rev-vdW-DF2 run on Ge2VSbTe5 (space group P3m1), -1.5% isotropic strain within the (0001) plane finished: volume = 27.3 A^3/atom
MACE-MPA-0 (machine-learned potential) run on SrLaCuO4 (space group Cmmm) finished: volume = 13.5 A^3/atom
PBE run on Sn3Si (space group P-4m2), -4.5% biaxial strain in the (100) plane finished: volume = 30.4 A^3/atom
PBEsol+D3 run on ordered In0.5Ga0.5Te (space group R3m) finished: volume = 30.9 A^3/atom
LDA run on In2NP (space group P-4m2) finished: volume = 19.4 A^3/atom
MEAM (force field) run on FeCo3 (space group Cmmm), -1.2% biaxial strain in the (001) plane finished: volume = 11.1 A^3/atom
MACE-MPA-0 (machine-learned potential) run on ordered Si0.5Ge0.5 (space group Cm), +1.6% isotropic strain within the (010) plane finished: volume = 22.2 A^3/atom
SevenNet-l3i5 (machine-learned potential) run on ordered In0.6Ga0.4As0.4Sb0.6 (space group Cm), -0.75% uniaxial strain parallel to [100] finished: volume = 30.9 A^3/atom
PBEsol run on CsSb2Se4 (space group P-1), +2% isotropic strain within the (001) plane finished: volume = 30.5 A^3/atom
MEAM (force field) run on LiMg (space group P-6m2), -1.5% biaxial strain in the (10-10) plane finished: volume = 20.7 A^3/atom
PET-OMat-S (machine-learned potential) run on Al5InP4As2 (space group Cm) finished: volume = 22.6 A^3/atom
r²SCAN run on ordered SnS1.5Se0.5 (space group Imm2), +1.5% isotropic strain within the (001) plane finished: volume = 25.0 A^3/atom